DFT (r2SCAN) run on orthorhombic MnCoGe finished: electric field gradient V_zz at Mn = -1.98 ×10²¹ V/m², η_Q(Mn) = 0.27, magnitude of C_Q(Mn) = 15.8 MHz, position of the highest-frequency peak in the manganese NQR spectrum = 4.67 MHz, electric field gradient V_zz at Co = -2.85 ×10²¹ V/m², η_Q(Co) = 0.10
DFT (r2SCAN) run on cesium tetraazidopalladate(II) in P2_1/c finished: electric field gradient V_zz at Cs = 4.30 ×10²¹ V/m², η_Q(Cs) = 0.71, magnitude of C_Q(Cs) = 0.357 MHz, position of the highest-frequency peak in the cesium NQR spectrum = 0.072 MHz
r2SCAN+rVV10 run on C18H46Cl2N2O2Si2 in P-1 finished: electric field gradient V_zz at N = 2.72 ×10²¹ V/m², η_Q(N) = 0.99, magnitude of C_Q(N) = 1.35 MHz, position of the highest-frequency peak in the nitrogen NQR spectrum = 1.34 MHz, electric field gradient V_zz at Si = 4.68 ×10²¹ V/m², η_Q(Si) = 0.17
DFT (r2SCAN) run on Co6Ga5Al in Cmmm finished: electric field gradient V_zz at Al = 0.20 ×10²¹ V/m², η_Q(Al) = 0.48, magnitude of C_Q(Al) = 0.719 MHz, position of the highest-frequency peak in the aluminum NQR spectrum = 0.207 MHz
DFT (r2SCAN) run on HgAlF5 in Immm finished: electric field gradient V_zz at Al = 1.46 ×10²¹ V/m², η_Q(Al) = 0.67, magnitude of C_Q(Al) = 5.17 MHz, position of the highest-frequency peak in the aluminum NQR spectrum = 1.44 MHz
r2SCAN+U run on RaCr(PO4)2 in C2/m finished: electric field gradient V_zz at Ra = -26.1 ×10²¹ V/m², η_Q(Ra) = 0.42, electric field gradient V_zz at Cr = -6.23 ×10²¹ V/m², η_Q(Cr) = 0.94, magnitude of C_Q(Cr) = 22.6 MHz, position of the highest-frequency peak in the chromium NQR spectrum = 12.9 MHz
r2SCAN+rVV10 run on C8H7Cl2N3S in P-1 finished: electric field gradient V_zz at S = 21.3 ×10²¹ V/m², η_Q(S) = 0.46, magnitude of C_Q(S) = 35.8 MHz, position of the highest-frequency peak in the sulfur NQR spectrum = 18.5 MHz
DFT (r2SCAN) run on Fe2CoZnN in P4/mmm finished: electric field gradient V_zz at Zn = -0.08 ×10²¹ V/m², η_Q(Zn) = 0.00, magnitude of C_Q(Zn) = 0.223 MHz, position of the highest-frequency peak in the zinc NQR spectrum = 0.067 MHz, electric field gradient V_zz at N = 0.64 ×10²¹ V/m², η_Q(N) = 0.00
DFT (r2SCAN) run on Hg3Se2F2 in I2_13 finished: electric field gradient V_zz at Se = -4.30 ×10²¹ V/m², η_Q(Se) = 0.00, electric field gradient V_zz at F = -3.54 ×10²¹ V/m², η_Q(F) = 0.00
DFT (r2SCAN) run on Sr3ZnNb2O9 in P-3m1 finished: electric field gradient V_zz at Zn = -0.53 ×10²¹ V/m², η_Q(Zn) = 0.00, magnitude of C_Q(Zn) = 1.55 MHz, position of the highest-frequency peak in the zinc NQR spectrum = 0.466 MHz, electric field gradient V_zz at Nb = 0.99 ×10²¹ V/m², η_Q(Nb) = 0.00
DFT (r2SCAN) run on Y2TiPt3Ga4 in P-4m2 finished: electric field gradient V_zz at Y = 5.18 ×10²¹ V/m², η_Q(Y) = 0.69, electric field gradient V_zz at Ti = 0.83 ×10²¹ V/m², η_Q(Ti) = 0.00, magnitude of C_Q(Ti) = 4.97 MHz, position of the highest-frequency peak in the titanium NQR spectrum = 1.07 MHz
DFT (r2SCAN) run on FeCo3 in P-1 finished: electric field gradient V_zz at Fe = 0.93 ×10²¹ V/m², η_Q(Fe) = 0.96